Calculated properties

transition-state theory on rev-vdW-DF2//r2SCAN+rVV10 run on Cl- and NH-capped β-Si₃N₄(0001) (6.0 and 6.0 sites/nm², respectively), bis(cyclopentadienyl)ruthenium adsorbed, 1.50 nm² cell, gas at 10 Pa (remark: not checked against measurements) finished: log10 of the equilibrium fractional coverage by the intact molecule at 250 °C, ignoring reactions = -9.3
transition-state theory on HSE06-D3(BJ)//r2SCAN+rVV10 run on 2×1 reconstruction of the Si₀.₅Ge₀.₅ (100) surface terminated with one hydrogen per dimerized atom, reaction Si-H* + Hf(NEtMe)4 → Si-Hf(NEtMe)3* + HNEtMe (Hf(NEtMe)4 = tetrakis(ethylmethylamido)hafnium), 1.22 nm² cell, gas at 10 Pa (remark: r2SCAN+rVV10 missed its lab check on sticking probabilities; crowded by its periodic images; one random arrangement of the alloy; with estimated vibrations) finished: log10(k/s⁻¹) from the adsorbed state at 250 °C = 6.5
ωB97M-V//r2SCAN+rVV10 run on amorphous HfO₂ surface with an OH density of 6.7 nm⁻², reaction C5H9O2* + H2O → tBuCOOH + OH* at a full inhibitor layer of pivalic acid (bound by tBuCOOH + OH* → C5H9O2* + H2O; 3.3 per nm²), 1.19 nm² cell (remark: r2SCAN+rVV10 missed its lab check on layers' densities and losses; a higher saddle may lie on the way; one patch of a glass that a learned potential made) finished: TS energy relative to separated reactants = 0.43 eV
r2SCAN+rVV10 run on pristine Ru(0001), reaction Ru(EtCp)2 → C14H17Ru* + H* (by C-H scission; Ru(EtCp)2 = bis(ethylcyclopentadienyl)ruthenium) at a full inhibitor layer of 1,3-diisopropylimidazol-2-ylidene (bound by IiPr → C9H15N2* + ½ H2; 1.9 per nm²), less one molecule per cell,, 1.57 nm² cell finished: reacting C–H bond distance at the saddle point = 1.38 Å, reacting H–Ru bond distance at the saddle point = 1.74 Å, reacting C–Ru bond distance at the saddle point = 2.20 Å
r2SCAN+rVV10 run on pristine W(110), reaction AlMe2(OiPr) → AlC4H10O* + CH3* (AlMe2(OiPr) = isopropoxodimethylaluminium) at a full inhibitor layer of butanethiol (bound by BuSH → C4H9S* + ½ H2; 6.1 per nm²), less one molecule per cell,, 1.48 nm² cell (remark: not checked against measurements; the inhibitors move aside, over an unknown barrier; the reference layer relaxed to a lower form) finished: ΔEr for forming the adsorbed products from the non-interacting reactants = -0.72 eV
r2SCAN+rVV10 run on amorphous Ta2O5 with 4.7 OH per nm², carrying the product of O-H* + Mo(NtBu)2(NMe2)2 → O-Mo(NtBu)2(NMe2)* + HNMe2, H2 adsorbed, 1.27 nm² cell (remark: one patch of a glass that a learned potential made; the reference surface relaxed to a lower form; the slab has a lower form) finished: d(H_ads–Mo_surf), shortest = 3.35 Å, Bader charge of the adsorbate = -0.01 e
transition-state theory on ωB97M-V//r2SCAN+rVV10 run on amorphous Al₂O₃ surface with an OH density of 7.2 nm⁻², MoO2Cl2 adsorbed on a full inhibitor layer of pinacolborane (bound by HBpin + H* → BC6H12O2* + H2; 2.7 per nm²), less one molecule per cell,, 1.11 nm² cell, gas at 10 Pa (remark: not checked against measurements; one patch of a glass that a learned potential made; the slab has a lower form; with estimated vibrations) finished: log10 of the equilibrium fractional coverage by the intact molecule at 400 °C, ignoring reactions = -2.5
transition-state theory on optB88-vdW//r2SCAN+rVV10 run on wurtzite CoO(0001) with 5.7 bridging OH per nm² (a model of native cobalt oxide), reaction [C4H10O3P]* + Ru(tmm)(CO)3 → [C4H10O3P]Ru(tmm)(CO)2* + CO (Ru(tmm)(CO)3 = tricarbonyl(trimethylenemethane)ruthenium) at a full inhibitor layer of butylphosphonic acid (bound by BuPO3H2 → PC4H10O3* + H*; 2.8 per nm²), 1.40 nm² cell, gas at 10 Pa (remark: not checked against measurements; an unconfirmed saddle; this method nearly closes the oxide's gap; with estimated vibrations) finished: log10 of the site-normalized net reaction rate in s⁻¹ at 150 °C, with competing channels neglected = -11.7, log10 of the site-normalized net reaction rate in s⁻¹ at 250 °C, with competing channels neglected = -9.6, log10 of the site-normalized net reaction rate in s⁻¹ at 350 °C, with competing channels neglected = -8.1
r2SCAN+rVV10 run on Si(100)-2×1:H, with a single H on every dimer atom, reaction Si-H* + Mo(NtBu)2(NMe2)2 → Si-(Mo(NtBu)2(NMe2)2·H)* (Mo(NtBu)2(NMe2)2 = bis(tert-butylimido)bis(dimethylamido)molybdenum), 2.36 nm² cell finished: product-state length of the newly formed H–N bond = 1.01 Å, product-state length of the newly formed N–Si bond = 1.74 Å
ωB97M-V//r2SCAN+rVV10 run on amorphous SiO₂ surface with an OH density of 4.1 nm⁻², reaction O-[C3H9Si]* + Ni(dmap)2 → O-Ni(dmap)* + [C3H9Si]dmap (Ni(dmap)2 = bis(1-dimethylamino-2-propoxo)nickel) at a full inhibitor layer of (dimethylamino)trimethylsilane (bound by SiMe3(NMe2) + H* → SiC3H9* + C2H7N; 2.8 per nm²), 1.45 nm² cell (remark: not checked against measurements; one patch of a glass that a learned potential made; the slab has a lower form) finished: ΔEr for forming the adsorbed products from the non-interacting reactants = 0.92 eV, reaction energy between isolated reactants and isolated products = 0.51 eV
transition-state theory on r2SCAN+rVV10 run on model native oxide of W: a-WO₃, 4.1 OH nm⁻², HfCl4 adsorbed on a full inhibitor layer of 3-hexyne (bound by hexyne + H* → C6H11*; 2.7 per nm²), less one molecule per cell,, 1.46 nm² cell, gas at 10 Pa (remark: not checked against measurements; one patch of a glass that a learned potential made; the adsorbed precursor has a lower state, perhaps behind a barrier; with estimated vibrations) finished: log10 of the equilibrium fractional coverage by the intact molecule at 250 °C, ignoring reactions = -3.3
optB88-vdW//r2SCAN+rVV10 run on CoSi₂(111) (bare, Si-Co-Si termination), reaction Hf(NMe2)4 → C8H23HfN4* + H* (by C-H scission; Hf(NMe2)4 = tetrakis(dimethylamido)hafnium) at a full inhibitor layer of aniline (bound by aniline → C6H6N* + H*; 3.6 per nm²), less one molecule per cell,, 1.10 nm² cell (remark: not checked against measurements; an unconfirmed saddle) finished: TS energy relative to separated reactants = -0.10 eV, activation barrier from the adsorbed state = 1.12 eV, shift of the transition-state energy by the inhibitor, inhibited less uninhibited surface, each at its best site = 1.69 eV